DFT results

Task: estimate the LDA result for TiN on nitride planes Al·Al·Al·Al·Al·Al·Al·Al·Al·Al·Al·Al·Al on GaN at +0% strain, In in channel plane 5 (remark: planes in order from the GaN).
Answer: sheet electron density 30.5 10¹²/cm², mean height of the potential barrier 1.92 eV, minimum rumpling of a nitride plane 0.54 angstrom, depth of the two-dimensional electron system (2DES) 9.26 angstrom and subband splitting energy 0.817 eV

Q: What does LDA give for −2.2%-strained GaN with In in channel plane 2, separated from the NbC overlayer by 13 ML of AlN (remark: planes in order from the GaN)?
A: The sheet electron density is 23.6 10¹²/cm², the mean height of the potential barrier is 2.27 eV, the minimum rumpling of a nitride plane is 0.58 angstrom, the depth of the two-dimensional electron system (2DES) is 3.46 angstrom and the subband splitting energy is 1.08 eV.